Computed values

- NbHfPbSrO$_6$ (P4/nmm, tetragonal): MACE-MPA-0 (machine-learned potential) frequency of the lowest Γ-point optical mode (negative values denote imaginary frequencies) -118.3 1/cm
- Ga$_2$CuIr$_2$CrMn$_2$ (P$\bar{4}$m2, tetragonal): MACE-MPA-0 (machine-learned potential) frequency of the lowest Γ-point optical mode (negative values denote imaginary frequencies) 46.73 1/cm
- SnCd$_2$GeAs$_4$ (I$\bar{4}$2m, tetragonal): SevenNet-l3i5 (machine-learned potential) frequency of the lowest Γ-point optical mode (negative values denote imaginary frequencies) 46.53 1/cm
- Cu$_2$Pd$_8$Fe (C2/m, monoclinic): GGA-PBEsol frequency of the lowest Γ-point optical mode (negative values denote imaginary frequencies) 90.44 1/cm
- Mg$_2$GeO$_4$ (I$\bar{4}$2d, tetragonal): GGA-PBEsol frequency of the lowest Γ-point optical mode (negative values denote imaginary frequencies) 98.07 1/cm
- SnCo$_7$ (Fm$\bar{3}$m, cubic): MACE-MPA-0 (machine-learned potential) frequency of the lowest Γ-point optical mode (negative values denote imaginary frequencies) 54.46 1/cm
- Ni$_5$AuPt$_4$ (P4/mmm, tetragonal): DFT-LDA (remark: doubtful) frequency of the lowest Γ-point optical mode (negative values denote imaginary frequencies) 47.67 1/cm
- SiO$_2$ (P2$_1$/c, monoclinic), -2.25% (100) biaxial strain: r2SCAN meta-GGA frequency of the lowest Γ-point optical mode (negative values denote imaginary frequencies) 27.51 1/cm
- FeRhZr$_4$ (I422, tetragonal): PET-OMat-S (machine-learned potential) frequency of the lowest Γ-point optical mode (negative values denote imaginary frequencies) 84.10 1/cm
- PbMg$_3$SrN$_4$ (Cm, monoclinic): PET-OMat-S (machine-learned potential) frequency of the lowest Γ-point optical mode (negative values denote imaginary frequencies) 42.83 1/cm
- CdHg$_2$O$_3$ (Cmc2$_1$, orthorhombic): r2SCAN meta-GGA frequency of the lowest Γ-point optical mode (negative values denote imaginary frequencies) 31.43 1/cm
- ZnSr$_2$N$_2$O$_8$ (C2/m, monoclinic): MACE-MPA-0 (machine-learned potential) frequency of the lowest Γ-point optical mode (negative values denote imaginary frequencies) 58.81 1/cm
- Ir$_4$CrV$_3$Mn$_8$ (Pm$\bar{3}$m, cubic): PET-OMat-S (machine-learned potential) frequency of the lowest Γ-point optical mode (negative values denote imaginary frequencies) 76.19 1/cm
- hcp Au (P6$_3$/mmc, hexagonal): DFT-LDA frequency of the lowest Γ-point optical mode (negative values denote imaginary frequencies) 42.30 1/cm
- Ni$_3$Co$_3$WTa (Amm2, orthorhombic): HSE06 hybrid DFT frequency of the lowest Γ-point optical mode (negative values denote imaginary frequencies) 95.06 1/cm
- Ga2Al3AsSb4 (Cm): PET-OMat-S (machine-learned potential) frequency of the lowest Γ-point optical mode (negative values denote imaginary frequencies) 48.61 1/cm